{"formula": "Ag2ZrCl6", "sg": "P-31m", "case": "ion: Ag, by: vacancy, directions: 3", "xc": "PBEsol (on a learned potential's structures, which DFT didn't relax again where its forces were small, with any size correction from that potential's own relaxations)", "migration barrier E_m for 3D Ag diffusion by the vacancy mechanism [eV]": 0.27}